First-principles data

formula, symmetry, case, method, remark, formation energy E_f [eV]
Nb3WAl2C2, P3m1, "neutral W interstitial, 32-atom cell, from the pure elements", TM, doubtful: it includes the strain energy of another functional's geometry, 3.21